Simulation summary

Formula, Symmetry, System, Method, Remark, Seebeck coefficient α for a doping density of 1e+18/cm³ at 300 K [uV/K], Seebeck coefficient α for a doping density of 1e+19/cm³ at 300 K [uV/K], Seebeck coefficient α for a doping density of 1e+20/cm³ at 300 K [uV/K], Seebeck coefficient α for a doping density of 1e+21/cm³ at 300 K [uV/K]
rhombohedral silver hexafluoroarsenate (AgAsF6), R-3, holes, HSE06+SOC, "The holes are so heavy that they may hop rather than move in bands, which the calculation assumes", 883, 685, 486, 286
In2Se5, Cc, electrons, r²SCAN+SOC, -, -365, -181, -64, -42